First-principles data

formula, space group, system, method, remark, result
Rh9Ta2Zr, No. 164, "ε_[11-20] = -1%, uniaxial", HSE03, -, electronic DOS in a window of about ±0.4 eV centered on the Fermi energy 0.452 states/eV per atom; E(ε) − E(0) 1.971 meV/atom; stress along the uniaxial loading direction (positive for tension) -4.393 GPa
Zn2GaFe3, No. 191, -, BEEF-vdW, not the ground state, electronic DOS in a window of about ±0.4 eV centered on the Fermi energy 1.035 states/eV per atom; maximum site-projected spin moment 2.249 Bohr magnetons
Ti2CB, P-3m1, -, SCAN, -, electronic DOS in a window of about ±0.4 eV centered on the Fermi energy 0.349 states/eV per atom
elemental iron, No. 225, -, GW (G0W0@PBEsol), doubtful, electronic DOS in a window of about ±0.4 eV centered on the Fermi energy 1.739 states/eV per atom
NbWS2Se2, No. 8, -, HSE06, -, electronic DOS in a window of about ±0.4 eV centered on the Fermi energy 0.332 states/eV per atom
In3Hf2Mg, No. 10, -, r2SCAN+SOC, -, electronic DOS in a window of about ±0.4 eV centered on the Fermi energy 0.363 states/eV per atom
RhPtCu2Te8, C2/m, -, PBEsol, -, electronic DOS in a window of about ±0.4 eV centered on the Fermi energy 0.470 states/eV per atom; shear modulus (VRH average) 27.80 GPa; VRH Young's modulus 70.59 GPa; highest phonon frequency at q = 0 for the cell used in the calculation 207.8 cm⁻¹; enthalpy of mixing ΔH_mix from the P2/m end members PtCuTe4 and RhCuTe4 1.420 meV/atom; Hill-averaged Poisson ratio 0.270
Sn3Zn2LiTi6, No. 12, -, PBEsol, -, electronic DOS in a window of about ±0.4 eV centered on the Fermi energy 0.886 states/eV per atom; shear modulus (VRH average) 59.79 GPa; VRH Young's modulus 151.8 GPa; highest phonon frequency at q = 0 for the cell used in the calculation 442.6 cm⁻¹; enthalpy of mixing ΔH_mix from the P4/mmm end members Ti2ZnSn and Ti2LiSn -4.874 meV/atom; Hill-averaged Poisson ratio 0.270
NbTi3N, No. 221, -, vdW-DF3-opt2, -, electronic DOS in a window of about ±0.4 eV centered on the Fermi energy 0.690 states/eV per atom
W2HfN3, No. 155, -, SCAN, -, electronic DOS in a window of about ±0.4 eV centered on the Fermi energy 0.347 states/eV per atom
RhCoLa2Si6, No. 38, -, LDA, -, electronic DOS in a window of about ±0.4 eV centered on the Fermi energy 0.362 states/eV per atom
CaRh2Sn2, Fmmm, -, LDA, -, electronic DOS in a window of about ±0.4 eV centered on the Fermi energy 0.463 states/eV per atom